Computed values

According to a mean-field microkinetic model on r2SCAN+rVV10//rev-vdW-DF2 (worse than guessing on published processes), thermal ALD of Ir on Ir(111) using Ir(CH₂CHCH₂)₃ and HCOOH (doses: 10 Pa for 2 s then 100 Pa for 10 s, with 5 s purges) (remark: this model missed its lab check; the precursor already loosens a ligand as it lands; the model has no sink for the precursor's carbon, so any that stays limits growth; self-limited growth, with solid C favoured; growth that counts as self-limited may still rise with the dose) has a net number of Ir atoms deposited per unit area per cycle at 300 °C of 1.2 atoms/nm².